Computed values

Compound; Case; Theory; Remark; +2/+1 CTL relative to the In₀.₅Ga₀.₅As VBM [eV]; +2/0 CTL relative to the In₀.₅Ga₀.₅As VBM [eV]; +1/0 CTL relative to the In₀.₅Ga₀.₅As VBM [eV]; 0/-1 CTL relative to the In₀.₅Ga₀.₅As VBM [eV]
a Ga vacancy with added H near the interface of Al2O3 on As-terminated In0.5Ga0.5As(001); 5.4 Å into the In0.5Ga0.5As from interface 1, the upper As-terminated (001) face of In0.5Ga0.5As against Al2O3; r2SCAN; "one site in one model; one charge is only metastable; includes a wider rearrangement of the stack; the same calculation in HSE06 missed its lab check"; -0.08; -0.06; -0.04; -0.03